First-principles data

single Cu atom adsorbed on Ru(0001) by transition-state theory on RPBE with r2SCAN+rVV10's prefactor (remark: the same calculation in r2SCAN+rVV10 missed its lab check on barriers; only a scale, as the barrier is under 3 kT) -> rate per path of hopping in the easiest direction (250 °C) 2.1e+11 s⁻¹, rate per path of hopping in the easiest direction (400 °C) 3.5e+11 s⁻¹
single Cu adatom on the Co_0.75Ta_0.25 top layer of Co(0001) by transition-state theory on RPBE (remark: not checked against measurements; the added element's arrangement is assumed) -> rate per path of hopping in the easiest direction (25 °C) 690000 s⁻¹, rate per path of hopping in the easiest direction (100 °C) 1.4e+07 s⁻¹, rate per path of hopping in the easiest direction (250 °C) 4.1e+08 s⁻¹, rate per path of hopping in the easiest direction (400 °C) 2.7e+09 s⁻¹
Cu adatom (single) on Cu(111), top layer Cu_3W in composition by transition-state theory on r2SCAN+rVV10 with PBEsol's prefactor (remark: not checked against measurements; the added element's arrangement is assumed) -> rate per path of hopping in the easiest direction (25 °C) 6.3e+09 s⁻¹, rate per path of hopping in the easiest direction (100 °C) 2e+10 s⁻¹, rate per path of hopping in the easiest direction (250 °C) 7.5e+10 s⁻¹
single Co adatom on the Mo_0.75Al_0.25 top layer of Mo(110) by transition-state theory on RPBE with r2SCAN+rVV10's prefactor (remark: not checked against measurements; functionals disagree on its spin; the added element's arrangement is assumed) -> rate per path of hopping in the easiest direction (25 °C) 13 s⁻¹, rate per path of hopping in the easiest direction (100 °C) 2300 s⁻¹, rate per path of hopping in the easiest direction (250 °C) 820000 s⁻¹, rate per path of hopping in the easiest direction (400 °C) 2.1e+07 s⁻¹
single Mo adatom on the W_0.75Ti_0.25 top layer of W(110) by transition-state theory on r2SCAN+rVV10 (remark: not checked against measurements; the added element's arrangement is assumed) -> rate per path of hopping in the easiest direction (25 °C) 7.2e-12 s⁻¹, rate per path of hopping in the easiest direction (100 °C) 4e-07 s⁻¹, rate per path of hopping in the easiest direction (250 °C) 0.11 s⁻¹, rate per path of hopping in the easiest direction (400 °C) 110 s⁻¹
a single Ru adatom on Rh(111) with a quarter monolayer of C by transition-state theory on RPBE (remark: not checked against measurements; the adatom is metastable, as it's lower once it enters or rearranges the surface; the added element's arrangement is assumed; the prefactor is assumed, and may be tenfold off) -> rate per path of hopping in the easiest direction (25 °C) 8.1e-18 s⁻¹, rate per path of hopping in the easiest direction (100 °C) 1e-11 s⁻¹, rate per path of hopping in the easiest direction (250 °C) 0.00010 s⁻¹, rate per path of hopping in the easiest direction (400 °C) 0.81 s⁻¹
single Mo adatom on 1 ML pseudomorphic Pt/Ir(111) by transition-state theory on r2SCAN+rVV10 (remark: not checked against measurements; functionals disagree on its spin; the added element's arrangement is assumed; only a scale, as the barrier is under 3 kT) -> rate per path of hopping in the easiest direction (400 °C) 1.3e+11 s⁻¹